Calculated properties

Crystal  Space group  Method  Result
BaPdSe2  Cmcm  r²SCAN+rVV10  nearest neighbours (Pd–Se) 2.49 Å; nearest neighbours (Ba–Se) 3.25 Å
Mo₃P₂  Pnma, no. 62  r2SCAN  nearest neighbours (Mo–P) 2.37 Å
La2RuSn2  C2/m  r2SCAN  nearest neighbours (Ru–Sn) 2.69 Å; nearest neighbours (La–Ru) 2.97 Å
RhPt3Al4  R3  r2SCAN  nearest neighbours (Rh–Al) 2.54 Å; nearest neighbours (Pt–Al) 2.56 Å
HfPtLi₄O₆  C2, no. 5  r2SCAN  nearest neighbours (Li–O) 2.04 Å; nearest neighbours (Pt–O) 2.04 Å; nearest neighbours (Hf–O) 2.09 Å
RhMnLa₂O₆  C2/m, no. 12  r²SCAN+U  nearest neighbours (Mn–O) 1.93 Å; nearest neighbours (Rh–O) 2.04 Å; nearest neighbours (La–O) 2.35 Å
Y3Mg3Rh2Au  P-62m  r2SCAN  nearest neighbours (Mg–Au) 2.74 Å; nearest neighbours (Mg–Rh) 2.82 Å; nearest neighbours (Y–Rh) 3.00 Å
molybdenum tribromide  P6₃/mcm, no. 193  r²SCAN+U+rVV10  nearest neighbours (Mo–Br) 2.62 Å
AuNiTa₂  P4mm, no. 99  r2SCAN  nearest neighbours (Ta–Ni) 2.61 Å; nearest neighbours (Ta–Au) 2.73 Å
Ir₃RhGe₄  Pm, no. 6  r2SCAN  nearest neighbours (Ir–Ge) 2.48 Å; nearest neighbours (Rh–Ge) 2.48 Å
NbMnSr₂O₆  I4/m, no. 87  r²SCAN+U  nearest neighbours (Mn–O) 1.92 Å; nearest neighbours (Nb–O) 1.97 Å; nearest neighbours (Sr–O) 2.65 Å
FePd6Au3  P21/m  r2SCAN  nearest neighbours (Fe–Pd) 2.60 Å; nearest neighbours (Pd–Pd) 2.68 Å; nearest neighbours (Pd–Au) 2.76 Å
Zn₃Pd₂Y₂  C2/m, no. 12  r2SCAN  nearest neighbours (Pd–Zn) 2.62 Å; nearest neighbours (Y–Pd) 2.83 Å
Zn₅Cu₁₂Ba₂  R3̄m, no. 166  r2SCAN  nearest neighbours (Zn–Zn) 2.49 Å; nearest neighbours (Cu–Zn) 2.50 Å; nearest neighbours (Ba–Cu) 3.21 Å
ScNiPt2  P4/mmm  r2SCAN  nearest neighbours (Ni–Pt) 2.74 Å; nearest neighbours (Sc–Pt) 2.74 Å
Ca3Y5  P4/mmm  r2SCAN  nearest neighbours (Y–Y) 3.53 Å; nearest neighbours (Ca–Ca) 3.73 Å
PtRhFeW  I4̄m2, no. 119  r2SCAN  nearest neighbours (Rh–Pt) 2.71 Å; nearest neighbours (W–Fe) 2.71 Å
LiBaBi  P63/mmc  r²SCAN+rVV10  nearest neighbours (Li–Bi) 2.88 Å; nearest neighbours (Li–Ba) 3.68 Å
CuZr₂Sb₃  P4̄m2, no. 115  r2SCAN  nearest neighbours (Cu–Sb) 2.78 Å; nearest neighbours (Zr–Sb) 2.94 Å
Cr₂B₃  Cmcm, no. 63  r2SCAN  nearest neighbours (B–B) 1.70 Å; nearest neighbours (Cr–B) 2.15 Å
ReSrKH₉  Pnma, no. 62  r2SCAN  nearest neighbours (Re–H) 1.67 Å; nearest neighbours (Sr–H) 2.54 Å; nearest neighbours (K–H) 2.67 Å
SnGa₂Zn₂  I4/mmm, no. 139  r2SCAN  nearest neighbours (Ga–Ga) 2.50 Å; nearest neighbours (Zn–Ga) 2.60 Å; nearest neighbours (Ga–Sn) 3.13 Å
Mn₅Cd₃Cl₁₆  Cm, no. 8  r²SCAN+U  nearest neighbours (Mn–Cl) 2.54 Å; nearest neighbours (Cd–Cl) 2.62 Å
Cd₂Cs₃GeCl₉  P3̄m1, no. 164  r²SCAN+rVV10  nearest neighbours (Cd–Cl) 2.61 Å; nearest neighbours (Ge–Cl) 2.62 Å; nearest neighbours (Cs–Cl) 3.69 Å
Ta2C  P-31m  r2SCAN  nearest neighbours (Ta–C) 2.18 Å
VNb₄Ge₃  I4/mcm, no. 140  r2SCAN  nearest neighbours (Ge–Ge) 2.51 Å; nearest neighbours (V–V) 2.51 Å; nearest neighbours (V–Ge) 2.59 Å; nearest neighbours (Nb–Ge) 2.69 Å
RuCr₂Ta₃  P4/mmm, no. 123  r2SCAN  nearest neighbours (Ta–Cr) 2.65 Å; nearest neighbours (Ta–Ru) 2.73 Å
Cr₂CoSe₃S  Cm, no. 8  r2SCAN  nearest neighbours (Cr–S) 2.37 Å; nearest neighbours (Co–S) 2.39 Å; nearest neighbours (Cr–Se) 2.49 Å
Mo₆W₃Nb  P2₁/m, no. 11  r2SCAN  nearest neighbours (Mo–Mo) 2.70 Å; nearest neighbours (W–Mo) 2.70 Å; nearest neighbours (Nb–Mo) 2.76 Å
CuTaGe  Pnma, no. 62  r2SCAN  nearest neighbours (Cu–Ge) 2.38 Å; nearest neighbours (Ta–Ge) 2.68 Å
Cu2AuF8  C2/m  r²SCAN+U+rVV10  nearest neighbours (Cu–F) 1.78 Å; nearest neighbours (Au–F) 1.92 Å
SnSbAs  P3m1, no. 156  r²SCAN+rVV10  nearest neighbours (Sn–As) 2.86 Å; nearest neighbours (Sb–As) 2.93 Å